Computed values

α-quartz SiO2 (space group P3221, trigonal), H interstitial, charge 0, spin 1/2, about C2 symmetry, nucleus: O with 2 Si at 1.61 to 1.62 Å, 2.42 Å from the atom with the most spin, mean of 2 alike by HSE06 (remark: this charge is never the stable one) → spin-up minus spin-down p occupation in the atom's PAW sphere 0.020 electrons
monoclinic HfO2 (space group P21/c, monoclinic), Ru on the Hf site, charge 0, spin 1, about C1 symmetry, nucleus: O with 1 Ru at 1.98 Å and 2 Hf at 2.12 to 2.17 Å, 1.98 Å from the atom with the most spin by HSE06 → spin-up minus spin-down p occupation in the atom's PAW sphere 0.068 electrons